Computed values

Q: What does r²SCAN+U give for Fe3TiO6 [Cm]?
A: The energy lowering from the trial's own spin structure to the most stable one found, whether collinear or non-collinear is 10.3 meV per magnetic atom, the stabilisation energy of non-collinear magnetic order at fixed crystal structure is 7.3 meV per magnetic atom, the angle between the nearest non-collinear spins is 127 deg, the noncollinear (NCL) energy gain ΔE vs. the lowest collinear (CL) state is 10.3 meV per magnetic atom, the energy lowering from the most stable planar or collinear to a non-coplanar spin structure is 0.0 meV per magnetic atom and the energy of the FM state above the lowest magnetic order (collinear or noncollinear) is 195 meV per magnetic atom.

Task: estimate the r²SCAN result for Ru₂TiCrSrBa₂KO₁₂ [R3m, #160].
Answer: energy lowering from the trial's own spin structure to the most stable one found, whether collinear or non-collinear 0.0 meV per magnetic atom, stabilisation energy of non-collinear magnetic order at fixed crystal structure 0.0 meV per magnetic atom, noncollinear (NCL) energy gain ΔE vs. the lowest collinear (CL) state 0.0 meV per magnetic atom, energy lowering from the most stable planar or collinear to a non-coplanar spin structure 0.0 meV per magnetic atom, energy of the FM state above the lowest magnetic order (collinear or noncollinear) 193 meV per magnetic atom and μ₀M (noncollinearity allowed) 0.00 T

Q: What does r²SCAN give for h-yttrium manganite [P6₃cm, #185]?
A: The energy lowering from the trial's own spin structure to the most stable one found, whether collinear or non-collinear is 5.5 meV per magnetic atom, the stabilisation energy of non-collinear magnetic order at fixed crystal structure is 5.5 meV per magnetic atom, the angle between the nearest non-collinear spins is 120 deg, the noncollinear (NCL) energy gain ΔE vs. the lowest collinear (CL) state is 5.5 meV per magnetic atom, the energy lowering from the most stable planar or collinear to a non-coplanar spin structure is 0.0 meV per magnetic atom and the energy of the FM state above the lowest magnetic order (collinear or noncollinear) is 45 meV per magnetic atom.

Q: What does r²SCAN give for IrTeO6 [R-3]?
A: The energy lowering from the trial's own spin structure to the most stable one found, whether collinear or non-collinear is 0.0 meV per magnetic atom, the stabilisation energy of non-collinear magnetic order at fixed crystal structure is 0.0 meV per magnetic atom, the noncollinear (NCL) energy gain ΔE vs. the lowest collinear (CL) state is 0.0 meV per magnetic atom, the energy lowering from the most stable planar or collinear to a non-coplanar spin structure is 0.0 meV per magnetic atom, the energy of the FM state above the lowest magnetic order (collinear or noncollinear) is 74 meV per magnetic atom and the μ₀M (noncollinearity allowed) is 0.00 T.

Task: estimate the r²SCAN result for VFeO₃ [C2/m, #12].
Answer: energy lowering from the trial's own spin structure to the most stable one found, whether collinear or non-collinear 0.0 meV per magnetic atom, stabilisation energy of non-collinear magnetic order at fixed crystal structure 0.0 meV per magnetic atom, noncollinear (NCL) energy gain ΔE vs. the lowest collinear (CL) state 0.0 meV per magnetic atom, energy lowering from the most stable planar or collinear to a non-coplanar spin structure 0.0 meV per magnetic atom, energy of the FM state above the lowest magnetic order (collinear or noncollinear) 52 meV per magnetic atom and μ₀M (noncollinearity allowed) 0.69 T

Q: What does r²SCAN+U give for Cu3FeRh4O9 [P-6m2]?
A: The energy lowering from the trial's own spin structure to the most stable one found, whether collinear or non-collinear is 25.4 meV per magnetic atom, the stabilisation energy of non-collinear magnetic order at fixed crystal structure is 25.3 meV per magnetic atom, the angle between the nearest non-collinear spins is 120 deg, the noncollinear (NCL) energy gain ΔE vs. the lowest collinear (CL) state is 21.9 meV per magnetic atom, the energy lowering from the most stable planar or collinear to a non-coplanar spin structure is 0.0 meV per magnetic atom and the μ₀M (noncollinearity allowed) is 0.00 T.

Q: What does r²SCAN+U give for MoFe₃O₆ [R3, #146]?
A: The energy lowering from the trial's own spin structure to the most stable one found, whether collinear or non-collinear is 0.0 meV per magnetic atom, the stabilisation energy of non-collinear magnetic order at fixed crystal structure is 0.0 meV per magnetic atom, the noncollinear (NCL) energy gain ΔE vs. the lowest collinear (CL) state is 0.0 meV per magnetic atom, the energy lowering from the most stable planar or collinear to a non-coplanar spin structure is 0.0 meV per magnetic atom, the energy of the FM state above the lowest magnetic order (collinear or noncollinear) is 258 meV per magnetic atom and the μ₀M (noncollinearity allowed) is 0.22 T.

Q: What does r²SCAN give for Fe₂Mg₂O₅ [P3̄m1, #164]?
A: The energy lowering from the trial's own spin structure to the most stable one found, whether collinear or non-collinear is 27.0 meV per magnetic atom, the stabilisation energy of non-collinear magnetic order at fixed crystal structure is 34.0 meV per magnetic atom, the angle between the nearest non-collinear spins is 120 deg, the noncollinear (NCL) energy gain ΔE vs. the lowest collinear (CL) state is 27.0 meV per magnetic atom, the energy lowering from the most stable planar or collinear to a non-coplanar spin structure is 0.0 meV per magnetic atom and the energy of the FM state above the lowest magnetic order (collinear or noncollinear) is 324 meV per magnetic atom.

Task: estimate the r²SCAN+U result for Cu5V2O9 [P-6m2].
Answer: energy lowering from the trial's own spin structure to the most stable one found, whether collinear or non-collinear 0.0 meV per magnetic atom, stabilisation energy of non-collinear magnetic order at fixed crystal structure 1.3 meV per magnetic atom, noncollinear (NCL) energy gain ΔE vs. the lowest collinear (CL) state 0.0 meV per magnetic atom, energy lowering from the most stable planar or collinear to a non-coplanar spin structure 0.0 meV per magnetic atom, energy of the FM state above the lowest magnetic order (collinear or noncollinear) 23 meV per magnetic atom and μ₀M (noncollinearity allowed) 0.00 T

Q: What does r²SCAN+U give for CaCu3GeTc3O12 [R-3]?
A: The energy lowering from the trial's own spin structure to the most stable one found, whether collinear or non-collinear is 14.2 meV per magnetic atom, the stabilisation energy of non-collinear magnetic order at fixed crystal structure is 15.7 meV per magnetic atom, the angle between the nearest non-collinear spins is 117 deg, the noncollinear (NCL) energy gain ΔE vs. the lowest collinear (CL) state is 14.2 meV per magnetic atom, the energy lowering from the most stable planar or collinear to a non-coplanar spin structure is 0.0 meV per magnetic atom and the energy of the FM state above the lowest magnetic order (collinear or noncollinear) is 173 meV per magnetic atom.

Q: What does r²SCAN+U give for CaMnP₂O₈ [C2/m, #12]?
A: The energy lowering from the trial's own spin structure to the most stable one found, whether collinear or non-collinear is 0.0 meV per magnetic atom, the stabilisation energy of non-collinear magnetic order at fixed crystal structure is 0.0 meV per magnetic atom, the noncollinear (NCL) energy gain ΔE vs. the lowest collinear (CL) state is 0.0 meV per magnetic atom, the energy lowering from the most stable planar or collinear to a non-coplanar spin structure is 0.0 meV per magnetic atom, the energy of the FM state above the lowest magnetic order (collinear or noncollinear) is 5 meV per magnetic atom and the μ₀M (noncollinearity allowed) is 0.00 T.

Task: estimate the r²SCAN+U result for Sc₂FeCuO₅ [Pna2₁, #33].
Answer: energy lowering from the trial's own spin structure to the most stable one found, whether collinear or non-collinear 0.0 meV per magnetic atom, stabilisation energy of non-collinear magnetic order at fixed crystal structure 0.0 meV per magnetic atom, noncollinear (NCL) energy gain ΔE vs. the lowest collinear (CL) state 0.0 meV per magnetic atom, energy lowering from the most stable planar or collinear to a non-coplanar spin structure 0.0 meV per magnetic atom, energy of the FM state above the lowest magnetic order (collinear or noncollinear) 3 meV per magnetic atom and μ₀M (noncollinearity allowed) 0.00 T

Q: What does r²SCAN+U+rVV10 give for FeO(OH) [Cm]?
A: The energy lowering from the trial's own spin structure to the most stable one found, whether collinear or non-collinear is 8.3 meV per magnetic atom, the stabilisation energy of non-collinear magnetic order at fixed crystal structure is 6.6 meV per magnetic atom, the angle between the nearest non-collinear spins is 153 deg, the noncollinear (NCL) energy gain ΔE vs. the lowest collinear (CL) state is 7.7 meV per magnetic atom, the energy lowering from the most stable planar or collinear to a non-coplanar spin structure is 0.0 meV per magnetic atom and the energy of the FM state above the lowest magnetic order (collinear or noncollinear) is 185 meV per magnetic atom.

Q: What does r²SCAN give for Ga₃FeN₄ [P3m1, #156]?
A: The energy lowering from the trial's own spin structure to the most stable one found, whether collinear or non-collinear is 37.0 meV per magnetic atom, the stabilisation energy of non-collinear magnetic order at fixed crystal structure is 51.7 meV per magnetic atom, the angle between the nearest non-collinear spins is 120 deg, the noncollinear (NCL) energy gain ΔE vs. the lowest collinear (CL) state is 37.0 meV per magnetic atom, the energy lowering from the most stable planar or collinear to a non-coplanar spin structure is 0.0 meV per magnetic atom and the energy of the FM state above the lowest magnetic order (collinear or noncollinear) is 548 meV per magnetic atom.

Task: estimate the r²SCAN+U result for MoIrO₆ [R3̄, #148].
Answer: energy lowering from the trial's own spin structure to the most stable one found, whether collinear or non-collinear 0.0 meV per magnetic atom, stabilisation energy of non-collinear magnetic order at fixed crystal structure 0.0 meV per magnetic atom, noncollinear (NCL) energy gain ΔE vs. the lowest collinear (CL) state 0.0 meV per magnetic atom, energy lowering from the most stable planar or collinear to a non-coplanar spin structure 0.0 meV per magnetic atom, energy of the FM state above the lowest magnetic order (collinear or noncollinear) 59 meV per magnetic atom and μ₀M (noncollinearity allowed) 0.00 T

Task: estimate the r²SCAN+U result for Li2Mn3GeO6 [P-31m].
Answer: energy lowering from the trial's own spin structure to the most stable one found, whether collinear or non-collinear 30.1 meV per magnetic atom, stabilisation energy of non-collinear magnetic order at fixed crystal structure 36.0 meV per magnetic atom, angle between the nearest non-collinear spins 120 deg, noncollinear (NCL) energy gain ΔE vs. the lowest collinear (CL) state 30.1 meV per magnetic atom, energy lowering from the most stable planar or collinear to a non-coplanar spin structure 0.0 meV per magnetic atom and energy of the FM state above the lowest magnetic order (collinear or noncollinear) 279 meV per magnetic atom

Task: estimate the r²SCAN+U result for Ti₂MgO₄ [I4₁/a, #88].
Answer: energy lowering from the trial's own spin structure to the most stable one found, whether collinear or non-collinear 0.0 meV per magnetic atom, stabilisation energy of non-collinear magnetic order at fixed crystal structure 0.0 meV per magnetic atom, noncollinear (NCL) energy gain ΔE vs. the lowest collinear (CL) state 0.0 meV per magnetic atom, energy lowering from the most stable planar or collinear to a non-coplanar spin structure 0.0 meV per magnetic atom, energy of the FM state above the lowest magnetic order (collinear or noncollinear) 10 meV per magnetic atom and μ₀M (noncollinearity allowed) 0.00 T

Task: estimate the r²SCAN+U result for Fe₃Mg₂SbO₉ [P6₃/mcm, #193].
Answer: energy lowering from the trial's own spin structure to the most stable one found, whether collinear or non-collinear 18.3 meV per magnetic atom, stabilisation energy of non-collinear magnetic order at fixed crystal structure 21.5 meV per magnetic atom, angle between the nearest non-collinear spins 120 deg, noncollinear (NCL) energy gain ΔE vs. the lowest collinear (CL) state 17.5 meV per magnetic atom, energy lowering from the most stable planar or collinear to a non-coplanar spin structure 0.0 meV per magnetic atom and energy of the FM state above the lowest magnetic order (collinear or noncollinear) 258 meV per magnetic atom

Task: estimate the r²SCAN result for Al₃FeN₄ [P3m1, #156].
Answer: energy lowering from the trial's own spin structure to the most stable one found, whether collinear or non-collinear 41.6 meV per magnetic atom, stabilisation energy of non-collinear magnetic order at fixed crystal structure 58.5 meV per magnetic atom, angle between the nearest non-collinear spins 120 deg, noncollinear (NCL) energy gain ΔE vs. the lowest collinear (CL) state 41.6 meV per magnetic atom, energy lowering from the most stable planar or collinear to a non-coplanar spin structure 0.0 meV per magnetic atom and energy of the FM state above the lowest magnetic order (collinear or noncollinear) 606 meV per magnetic atom

Q: What does r²SCAN+U give for MoScMnO₄ [Imma, #74]?
A: The energy lowering from the trial's own spin structure to the most stable one found, whether collinear or non-collinear is 1.5 meV per magnetic atom, the stabilisation energy of non-collinear magnetic order at fixed crystal structure is 1.6 meV per magnetic atom, the angle between the nearest non-collinear spins is 144 deg, the noncollinear (NCL) energy gain ΔE vs. the lowest collinear (CL) state is 1.4 meV per magnetic atom, the energy lowering from the most stable planar or collinear to a non-coplanar spin structure is 0.0 meV per magnetic atom and the energy of the FM state above the lowest magnetic order (collinear or noncollinear) is 84 meV per magnetic atom.

Task: estimate the r²SCAN result for Na3Li2Fe3Zr2Ti2O15 [P3].
Answer: energy lowering from the trial's own spin structure to the most stable one found, whether collinear or non-collinear 19.0 meV per magnetic atom, stabilisation energy of non-collinear magnetic order at fixed crystal structure 26.5 meV per magnetic atom, angle between the nearest non-collinear spins 120 deg, noncollinear (NCL) energy gain ΔE vs. the lowest collinear (CL) state 15.6 meV per magnetic atom, energy lowering from the most stable planar or collinear to a non-coplanar spin structure 0.0 meV per magnetic atom and energy of the FM state above the lowest magnetic order (collinear or noncollinear) 399 meV per magnetic atom

Task: estimate the r²SCAN+U result for h-ScFeO₃.
Answer: energy lowering from the trial's own spin structure to the most stable one found, whether collinear or non-collinear 13.6 meV per magnetic atom, stabilisation energy of non-collinear magnetic order at fixed crystal structure 17.7 meV per magnetic atom, angle between the nearest non-collinear spins 120 deg, noncollinear (NCL) energy gain ΔE vs. the lowest collinear (CL) state 13.6 meV per magnetic atom, energy lowering from the most stable planar or collinear to a non-coplanar spin structure 0.0 meV per magnetic atom and energy of the FM state above the lowest magnetic order (collinear or noncollinear) 192 meV per magnetic atom

Task: estimate the r²SCAN+rVV10 result for manganese(II) thiocyanate [C2/m, #12].
Answer: energy lowering from the trial's own spin structure to the most stable one found, whether collinear or non-collinear 0.0 meV per magnetic atom, stabilisation energy of non-collinear magnetic order at fixed crystal structure 0.0 meV per magnetic atom, noncollinear (NCL) energy gain ΔE vs. the lowest collinear (CL) state 0.0 meV per magnetic atom, energy lowering from the most stable planar or collinear to a non-coplanar spin structure 0.0 meV per magnetic atom, energy of the FM state above the lowest magnetic order (collinear or noncollinear) 52 meV per magnetic atom and μ₀M (noncollinearity allowed) 0.00 T

Q: What does r²SCAN+U give for KSrTiOsO6 [F-43m]?
A: The energy lowering from the trial's own spin structure to the most stable one found, whether collinear or non-collinear is 14.2 meV per magnetic atom, the stabilisation energy of non-collinear magnetic order at fixed crystal structure is 0.0 meV per magnetic atom, the noncollinear (NCL) energy gain ΔE vs. the lowest collinear (CL) state is 0.0 meV per magnetic atom, the energy lowering from the most stable planar or collinear to a non-coplanar spin structure is 0.0 meV per magnetic atom, the energy of the FM state above the lowest magnetic order (collinear or noncollinear) is 198 meV per magnetic atom and the μ₀M (noncollinearity allowed) is 0.00 T.